1. gaseous N2F2⁺, doublet, cation of: difluorodiazene: ωB97X-D3(BJ) N-F bond length 1.277 Å, N-N distance 1.199 Å